1. MgGa2SnN4 (Pmm2, no. 25): HSE12 computed smallest direct gap 2.085 eV
2. pyrochlore Lu2Ti2O7 (Fd-3m, no. 227), [001] axis strained uniaxially by -1%: HSE06 computed smallest direct gap 4.279 eV
3. LaSI (R-3m, no. 166): r²SCAN+rVV10 computed smallest direct gap 3.263 eV
4. Ge2BiAsTe5 (Cm, no. 8): HSE06 computed smallest direct gap 0.379 eV
5. Sn3Se2I2 (C2/m, no. 12), in the unit cell of Sn3S2I2: SCAN+rVV10 computed smallest direct gap 0.638 eV
6. Li3AgI4 (I-42m, no. 121): LMBJ computed smallest direct gap 4.607 eV
7. Mg3BeN2O (P4/mmm): HSE06 computed smallest direct gap 2.554 eV
8. Ca3NAs (P6_3/mmc, no. 194): HSE06 computed smallest direct gap 1.155 eV
9. Ba2AlNbO6 (Fm-3m, no. 225), pressure: 1.5 GPa: HSE06 computed smallest direct gap 4.480 eV
10. ordered In2S2Te0.5Se0.5 (C2/m, no. 12): MGGAC computed smallest direct gap 0.854 eV
11. SiC (P-6m2, no. 187), ε = -3% along [0001], all other strain components zero: GW (G0W0@r²SCAN) computed smallest direct gap 2.687 eV; vs measured: unstrained SiC (3C, F-43m): smallest direct gap 6.0 eV (298 K)
12. Cd2GeTe4 (I-4, no. 82): PBEsol computed smallest direct gap 0.447 eV